Calculated properties

According to PBEsol on HSE06 geometries, a carbon–lanthanum defect pair (CO–LaZr) in HZO (HfZrO<sub>4</sub>) in Pc (polar orthorhombic phase, Hf and Zr in alternate (001) planes, charge 0, spin 1/2, on the O site with 1 Hf and 2 Zr at a mean 2.11 Å, about C1 symmetry, nucleus: Zr with 7 O at 2.00 to 2.45 Å and 1 C at 2.18 Å, 2.18 Å from the atom with the most spin) (remark: the isotropic part is numerically unsure by about 3 MHz; the isotropic part lacks core polarization) has an isotropic hyperfine parameter a for zirconium-91 of -8.95 MHz.

At the PBEsol on HSE06 geometries level, a silicon–oxygen defect pair (Si<sub>Zr</sub>–O<sub>i</sub>) in baddeleyite (zirconia) (charge -1, spin 1/2, about C1 symmetry, nucleus: Zr with 8 O at 2.07 to 2.40 Å, 2.26 Å from the atom with the most spin) (remark: this charge is never the stable one; the isotropic part is numerically unsure by about 3 MHz; the isotropic part lacks core polarization) shows an isotropic hyperfine parameter a for zirconium-91 of 9.48 MHz.